diarsenic triselenide in C2/m, no. 12, carbon substitutional on arsenic (C_{As}), 4i lattice site bonded to 3 Se, mean bond length 2.47 Å, best-case growth environment, elemental-referenced chemical potentials of 0 eV (C) and -0.31 eV (As) by r2SCAN+rVV10 with HSE06 band edges (remark: not checked against measurements) => formation energy at the VBM for charge state +1 2.28 eV, formation energy at the VBM for charge state 0 3.28 eV, formation energy at the VBM for charge state -1 3.76 eV, midgap formation energy 2.81 eV
isolated neutral K–Ru atom pair, lowest state found, head-on (180° c.m. scattering), c.m. energies by scalar-relativistic ωB97M-V (remark: not checked against measurements) => minimum internuclear distance at a collision energy of 1000 eV 0.571 Å, minimum internuclear distance at a collision energy of 3000 eV 0.3905 Å
initially bare Mo(110), after adsorbing 14.3 Br per nm², reaction HBr(g) → Br(surface) + 1/2 H2(g), 0.84 nm² cell by r2SCAN+rVV10 (remark: this method missed its lab check; a rebuilt layer, which a real surface needn't reach) => average reaction energy from zero to this coverage -1.32 eV
the gas-phase dissociation WO2(OiPr)2⁻ → WO(OiPr)2 + O⁻ by ωB97M-V//ωB97X-D3(BJ) (remark: not checked against measurements) => dissociation energy at 0 K 6.27 eV
a-SiO₂ surface terminated by 4.1 Si-CH₃ nm⁻², reaction SiMe3(NMe2) → SiMe3* + NMe2* (opening one of the surface's Si-O bonds; SiMe3(NMe2) = (dimethylamino)trimethylsilane), supercell area of 1.45 nm² by rev-vdW-DF2//r2SCAN+rVV10 (remark: not checked against measurements; may include the release of crowding strain; one patch of a glass that a learned potential made; the slab may have a lower form) => ΔE, separated reactants → adsorbed products 0.89 eV
gas-phase dissociative electron attachment e⁻ + Al(vinyl)2 → Al(vinyl)⁻ + C2H3 by CCSD(T)//ωB97X-D3(BJ) (remark: not checked against measurements) => thermochemical threshold at 0 K 2.07 eV
gaseous SnCl3(NC4H8), name: trichloro(pyrrolidino)tin by PBE0-D3(BJ)//ωB97X-D3(BJ) (remark: not checked against measurements) => vertical ionisation energy (VIE) 8.74 eV, VEA 0.64 eV, adiabatic electron affinity (EA_a) 2.02 eV, vertical electron detachment energy of the anion 3.31 eV
H2S adsorbed on bare Re(0001), coverage 0.95 per nm², intact by rev-vdW-DF2 (remark: at best metastable, as a reacted form is lower in r2SCAN+rVV10) => shortest bond from adsorbate S to surface Re 2.42 Å
polar orthorhombic ZrO₂ (space group 29) with cation-site La at 6.25% and compensating O vacancies on 1.56% of the O sublattice, (001)-oriented film at -1% biaxial strain, single Zr₃₀La₂O₆₃ special quasirandom structure by DFT (LDA) (remark: not checked against measurements) => orientationally averaged static dielectric constant, clamped cell 25.3, εzz^S (static, z along the film normal) 28.5, direction-averaged optical permittivity 5.46, κ along the long axis a (static, fixed strain) 21.3, static dielectric tensor component ε22 at constant strain 26.1, static dielectric constant along the polar c axis at fixed strain 28.5
hexagonal molybdenum(IV) telluride, interstitial boron (Bᵢ) by r2SCAN+rVV10 with HSE06 band edges (remark: a lower state may be missing; a charge may not be stable) => (0/+) CTL above the VBM 0.71 eV, (0/+) CTL below the CBM 0.48 eV, (-/0) CTL above the VBM 0.84 eV, (-/0) CTL below the CBM 0.35 eV
Nb on Hf's site beside a vacancy of S in free-standing monolayer 1T-HfS2 by rev-vdW-DF2 (remark: depends on the cell's size; a lower bound, as the guest's own compounds aren't counted; not checked against measurements) => E_f (q = 0, Hf-rich, μ_Nb = μ(bcc Nb)) 2.80 eV, E_f (q = 0, S-rich, μ_Nb = μ(bcc Nb)) 0.44 eV
amorphous oxide of Ga and Zn in the atomic ratio 1:5, O atom (bonded to 1 Ga and 3 Zn; 3.20 Å from the defect) at interstitial H (charge -1; as H on metal; nearest metals Zn at 1.6 Å, Zn at 1.8 Å, Zn at 2.6 Å, Ga at 2.9 Å and Zn at 3.2 Å) by LAK on r2SCAN geometries (remark: such values missed their lab check; a learned potential made the glass; usually not the lowest form at this charge) => electric quadrupole coupling constant C_Q of the O-17 nucleus 2.31 MHz
a free-standing (001) film of 8 cation layers cut from monoclinic (P21/c) Hf0.5Zr0.5O2, Hf and Zr in alternate planes, with 2 × (O replaced by 2 F) on each face per 27 Å² cell by r2SCAN+rVV10 (remark: not checked against measurements) => distance between cation planes 7 and 8, counting from the side with the higher vacuum potential 2.628 Å
OH-terminated amorphous HfO₂ (6.7 OH nm⁻²), reaction O-H* + HfCp2Cl2 → O-Hf(C5H5)2Cl* + HCl (HfCp2Cl2 = dichlorobis(cyclopentadienyl)hafnium) at a full inhibitor layer of butanethiol (bound by BuSH + OH* → C4H9S* + H2O; 3.3 per nm²), less one molecule per cell,, supercell area of 1.19 nm² by ωB97M-V//r2SCAN+rVV10 (remark: not checked against measurements; one patch of a glass that a learned potential made) => energy of the separated products relative to the separated reactants -0.24 eV
MoOI adsorbed on Si-terminated t-MoSi₂(112) by RPBE//rev-vdW-DF2 (remark: the same calculation in rev-vdW-DF2 missed its lab check) => E_ads (negative if bound) -4.68 eV, E_f (vs. Mo(s), HI(g), H₂O(g), H₂(g)) -1.97 eV
amorphous InGaZnO_x (In/Ga/Zn molar ratio 2/1/2), O vacancy (charge +1; the missing O was bonded to 1 In and 3 Zn; nearest metals Zn at 1.6 Å, Zn at 1.9 Å, In at 2.5 Å, Zn at 3.2 Å and Zn at 3.5 Å) by HSE06 on r2SCAN geometries (remark: not checked against measurements; a learned potential made the glass; this form is never the stable one in HSE06) => RMS field spread σB of the whole In, Ga and H EPR hyperfine pattern about its center of gravity 24.5 mT, rms EPR linewidth ΔB_rms (whole pattern, In, Ga and H hyperfine structure, top-contributing nucleus left out) 14.9 mT, fractional spin participation ratio in a supercell of approximately 160 atoms 0.054